Computed values

[rev-vdW-DF2//r2SCAN+rVV10] F-terminated α-Al₂O₃(0001) (10.2 F/nm²), ligand transfer F* + BBr3 → Br* + BFBr2, which hands Br to a top Al atom (originally bonded to 2 O and 2 F), surface unit cell of 1.37 nm² (remark: r2SCAN+rVV10 missed its lab check on barriers; no saddle was found; the starting site has a lower form): overall activation energy with desorption included, taken as the largest climb from any state to a later one = 0.31 eV
[RPBE//r2SCAN+rVV10] α-cristobalite SiO₂(101) with a single-silanol surface concentration of 4.9 × 10¹⁴ cm⁻², reaction O-Ta(NMe2)4* + OH → O-Ta(NMe2)3(NMeCH2)* + H2O (hydrogen abstraction by a radical; following O-H* + Ta(NMe2)5 → O-Ta(NMe2)4* + HNMe2; the grafted Ta is bonded to one O of the surface), 1.63 nm² surface cell (remark: not checked against measurements; no saddle was found): effective barrier with desorption included (largest climb from any state to a later one along the reaction path) = 0.06 eV
[BEEF-vdW on rescaled rev-vdW-DF2 geometries] inward diffusion of F at hexagonal MoSi₂(101̄1) terminated by Si, F coverage 9.8 nm⁻² (7 per cell), least strongly bound atom, lowest-energy subsurface site at depth ≤ 2.15 Å → lowest-energy site at depth 2.15–4.3 Å, others stay on the surface (remark: not checked against measurements; a whole plane shifted sideways, so it may depend on the slab's size): overall classical barrier height (ZPE excluded) = 1.13 eV
[BEEF-vdW on rescaled rev-vdW-DF2 geometries] outward migration of H at the FM Co(0001) surface, 14.7 H/nm² adlayer (7 per cell), initial state: weakest-bound atom at its most stable site up to 2.15 Å deep, final state: at its most stable surface site, others adsorbed throughout (remark: not checked against measurements; the saddle leads to a state with another adatom moved): overall classical barrier height (ZPE excluded) = 0.21 eV
[rev-vdW-DF2//r2SCAN+rVV10] Re(0001) with a terrace F coverage of 3.8 nm⁻², etch step *ReF4 + *F → ReF5(g) (the Re is an adatom, and takes F from the terrace), surface unit cell of 1.05 nm² (remark: not checked against measurements; the open-shell product is less sure): overall activation energy with desorption included, taken as the largest climb from any state to a later one = 3.62 eV
[HSE06-D3(BJ)//r2SCAN+rVV10 with a ωB97M-V cluster correction] (111) surface of silicon with one H atop every top-layer Si atom, etch step (*Si)SiHF2 + H(g) → *Si• + SiH2F2(g) (H• breaking the last Si-Si back bond), surface unit cell of 1.15 nm² (remark: r2SCAN+rVV10 missed its lab check on barriers; no saddle was found; semilocal DFT tends to lower or remove radicals' barriers): overall activation energy with desorption included, taken as the largest climb from any state to a later one = 0.24 eV
[rev-vdW-DF2] outward diffusion of H at the Si/Ti-terminated C54-TiSi2(131) surface, axes a < b < c, 1.4 H atoms/nm², from its most stable site 2.15 to 4.3 Å deep to that up to 2.15 Å deep (remark: not checked against measurements): overall classical barrier height (ZPE excluded) = 0.34 eV, ΔZPE‡ = -0.08 eV, pre-exponential factor at 300 °C = 1.1e+13 s⁻¹
[rev-vdW-DF2] outward diffusion of F at the Rh(110) surface, 1.6 F atoms/nm², from its most stable site 2.15 to 4.3 Å deep to that up to 2.15 Å deep (remark: not checked against measurements): overall classical barrier height (ZPE excluded) = 0.03 eV, ΔZPE‡ = -0.03 eV, pre-exponential factor at 300 °C = 9.3e+12 s⁻¹
[r2SCAN+rVV10] GaF3(01-12) with one added GaF3 unit, ligand transfer F* + SiCl4 → Cl* + SiFCl3, which hands Cl to the added Ga atom (originally bonded to 6 F), 2.01 nm² cell (remark: this method missed its lab check on barriers; includes a rearrangement after desorption; the barrier may be largely the molecule's release from another site): overall activation energy with desorption included, taken as the largest climb from any state to a later one = 0.76 eV
[BEEF-vdW on rescaled rev-vdW-DF2 geometries] inward hopping of F at the Al termination of NiAl(100), 4.5 at./nm² of adsorbed F (3 per simulation cell), surface-to-subsurface migration of the weakest-bound atom between its most stable sites, final depth up to 2.15 Å, others as surface spectators (remark: not checked against measurements; metastable, as a structure with another adatom moved lies lower; the saddle leads to a state with another adatom moved): overall classical barrier height (ZPE excluded) = 4.56 eV
[r2SCAN+rVV10 on rescaled rev-vdW-DF2 geometries] inward diffusion of B at the TiN(100) surface, 1.4 B atoms/nm², from its most stable site on the surface to that up to 2.15 Å deep (remark: not checked against measurements; magnetic, but relaxed without spin; the highest saddle may be that of a move along the surface; the saddle leads to a state with a displaced host atom): overall classical barrier height (ZPE excluded) = 2.89 eV
[rev-vdW-DF2//r2SCAN+rVV10] hexagonal wurtzite ZnO(0001) surface hydroxylated with 5.6 bridge-bonded OH per nm², reaction OH* + AcOH → OAc* + H2O (surface group's replacement), surface cell area 1.08 nm² (remark: not checked against measurements; no saddle was found; the polar slab has an unscreened field; the product isn't quite the equation's): overall reaction barrier, maximum energy rise from any state to a subsequent state, including product desorption = 1.08 eV
[BEEF-vdW on rescaled rev-vdW-DF2 geometries] inward diffusion of B at the stepped Ir(211) surface, 1.4 B atoms/nm², from its most stable site up to 2.15 Å deep to that 2.15 to 4.3 Å deep (remark: not checked against measurements): overall classical barrier height (ZPE excluded) = 2.35 eV
[rev-vdW-DF2//r2SCAN+rVV10] hydroxylated monoclinic-phase HfO₂ (1̄11), OH site density 2.3 per nm² terminal plus 2.3 per nm² bridging, reaction O-H* + VCl4 → O-VCl3* + HCl (first ligand exchange), surface cell area 1.31 nm² (remark: r2SCAN+rVV10 missed its lab check on barriers; a higher saddle may lie on the way; a lower path may exist; no saddle was found; other bonds change too; the path ends above the lowest product, and the step's own rise may be far lower): overall reaction barrier, maximum energy rise from any state to a subsequent state, including product desorption = 1.75 eV
[rev-vdW-DF2//r2SCAN+rVV10] β-ZrF4(100), ligand transfer F* + SiCl(CH3)3 → Cl* + SiF(CH3)3, which hands Cl to a top Zr atom (originally bonded to 6 F), 1.54 nm² cell (remark: r2SCAN+rVV10 missed its lab check on barriers; a lower path may exist; a more strongly bound state lies off this path): overall activation energy with desorption included, taken as the largest climb from any state to a later one = 0.94 eV
[r2SCAN+rVV10 on rescaled rev-vdW-DF2 geometries] O migration toward the interior of NiSi at its Ni/Si-terminated (010) facet, in the b < a < c setting, O surface density 1.7 atoms/nm², from the most stable site in the top 2.15 Å to the most stable site 2.15 to 4.3 Å below the surface (remark: not checked against measurements; the saddle leads to a state with a displaced host atom): overall classical barrier height (ZPE excluded) = 0.59 eV
[r2SCAN+rVV10] Pd(111) with a terrace Cl coverage of 1.0 nm⁻², etch step *PdCl + *Cl → PdCl2(g) (the Pd is an adatom, and takes Cl from the terrace), surface unit cell of 1.05 nm² (remark: not checked against measurements; a higher saddle may lie on the way; r2SCAN+rVV10's magnetism here may be an artefact; the open-shell product is less sure): overall activation energy with desorption included, taken as the largest climb from any state to a later one = 4.29 eV
[r2SCAN+rVV10 on rescaled rev-vdW-DF2 geometries] outward diffusion of H at the N-terminated ε-TaN(10-11) surface, 1.2 H atoms/nm², from its most stable site up to 2.15 Å deep to that on the surface (remark: not checked against measurements): overall classical barrier height (ZPE excluded) = 0.04 eV
[rev-vdW-DF2//r2SCAN+rVV10] RuAl(110) with 9.0 F per nm² on its terrace, etch step *RuF3 + *F → RuF4(g) (the Ru is an adatom, and takes F from the terrace), 1.00 nm² cell (remark: not checked against measurements; a structure isn't fully relaxed; includes a rearrangement of the surface; its electronic state is in doubt; other bonds change too; r2SCAN+rVV10's magnetism here may be an artefact; the open-shell product is less sure; the saddle may be that of another motion): overall activation energy with desorption included, taken as the largest climb from any state to a later one = 5.56 eV
[rev-vdW-DF2] inward hopping of C at the Si termination of ZrSi₂(021), axes c < a < b, 1.6 C atoms/nm², from its most stable site up to 2.58 Å deep to that 2.58 to 5.16 Å deep (remark: not checked against measurements; a host atom moved far off its site): overall classical barrier height (ZPE excluded) = 2.23 eV, ΔZPE‡ = -0.01 eV, pre-exponential factor at 300 °C = 5.6e+12 s⁻¹
[r2SCAN+rVV10] amorphous InGaZnO₄ with an areal OH density of 6.9 groups/nm², reaction O-WCl4* + H2O → O-WCl3(OH)* + HCl (co-reactant's ligand exchange; following O-H* + WCl5 → O-WCl4* + HCl; the grafted W is bonded to one O and one OH of the surface), surface cell area 1.16 nm² (remark: this method missed its lab check on barriers; a higher saddle may lie on the way; a lower path may exist; charge probably enters the slab's conduction band, so it's sensitive to the k-mesh and method; one patch of a glass that a learned potential made; other bonds change too; the barrier may be largely the molecule's release from another site; the reference surface relaxed to a lower form; the starting fragment isn't quite the equation's): overall reaction barrier, maximum energy rise from any state to a subsequent state, including product desorption = 1.53 eV
[BEEF-vdW on rescaled rev-vdW-DF2 geometries] outward diffusion of F at the Si-terminated tetragonal WSi2(112) surface, the most weakly bound atom of an adsorbed layer of 4.8 F atoms/nm² (4 per cell), with the others left on the surface, from its most stable site 2.15 to 4.3 Å deep to that up to 2.15 Å deep (remark: not checked against measurements; metastable, as a structure with a displaced host atom lies lower): overall classical barrier height (ZPE excluded) = 1.01 eV
[rev-vdW-DF2//r2SCAN+rVV10] (011̄2) InF₃, ligand transfer F* + CCl4 → Cl* + CFCl3, which hands Cl to a top In atom (originally bonded to 6 F), surface unit cell of 1.17 nm² (remark: r2SCAN+rVV10 missed its lab check on barriers; includes a rearrangement after desorption; the saddle may be that of another motion): overall activation energy with desorption included, taken as the largest climb from any state to a later one = 0.97 eV
[BEEF-vdW on rescaled rev-vdW-DF2 geometries] out-diffusion of nitrogen at the (101̄1) face of ruthenium, nitrogen at 1.5 atoms/nm², resurfacing from the most favorable site at most 2.15 Å deep to the most favorable surface site (remark: the same calculation in rev-vdW-DF2 missed its lab check): overall classical barrier height (ZPE excluded) = 0.12 eV
[RPBE on rescaled rev-vdW-DF2 geometries] out-diffusion of hydrogen at the (111) face of molybdenum, 9.7 hydrogen adatoms per square nanometer (5 per cell), all left on the surface but the most weakly bound, which reaches its best buried site no deeper than 2.15 Å from its best site 2.15 to 4.3 Å down (remark: not checked against measurements): overall classical barrier height (ZPE excluded) = 0.17 eV